We ran harmonic transition-state theory on optB88-vdW//rev-vdW-DF2 on Ta(NH3)Br5* → Ta(NH3)Br4* + Br* on the N-terminated ε-TaN(10-11) surface (remark: the same calculation in rev-vdW-DF2 missed its lab check on barriers; the saddle is mainly another motion than the bond's breaking) and found that its log10(kf/s⁻¹) at 200 °C is 11.6, its log10(kf/s⁻¹) at 300 °C is 11.7, its log10(kf/s⁻¹) at 400 °C is 11.7 and its log10 of the backward rate constant in site⁻¹ s⁻¹ at 300 °C and unit coverages is -18.1.